Simulation summary

r2SCAN run on monoclinic Y4Zr3Nb4C8 (C2/m) finished: ΔE_f = -0.6 eV atom⁻¹
HSE06 run on tetragonal Ca15OsO16 (P4/mmm) finished: calculated fundamental gap including spin–orbit effects = 2.89 eV
r2SCAN run on orthorhombic ordered Mg0.5Zn0.5HfAl4 (Pmmm) finished: density = 5.47 g/cm3, decomposition energy ΔE_d (compound minus competing phases) = 51 meV per atom, cohesive energy E_c = 3.98 eV atom⁻¹, N(E_F) = 0.36 per eV per atom
r2SCAN run on tetragonal Co5Pt4(107) surface (I4/mmm) finished: E_vac − E_F = 5.0 eV